Simulation summary

Crystal, Symmetry, Theory, Result
Cs3WF7, "P4/mbm, tetragonal", r²SCAN+U, principal component of the electric field gradient at the tungsten site -29.2 ×10²¹ V/m²; EFG asymmetry (W) 0.02
Ca5PuTe6, "C2/m, monoclinic", r²SCAN+rVV10, DOS-weighted average of E − E_F over occupied Te 5p states -3.65 eV
Pb4TeSe3, "Cmmm, orthorhombic", r²SCAN+rVV10 shifted to the HSE06 gap, static refractive index n(0) 4.25; ion-clamped dielectric constant 18.1; index of refraction at 589 nm 6.04; Δn(λ → ∞) 0.010; optical anisotropy Δn (589 nm) 0.054; lowest photon energy with direct absorption coefficient α_dir ≥ 1 μm⁻¹ 1.09 eV
Mg5Rh2Ir, I4/mmm, r2SCAN, average Bader volume per Mg atom 5.8 Å3; average Bader volume per Rh atom 30.6 Å3; average Bader volume per Ir atom 35.1 Å3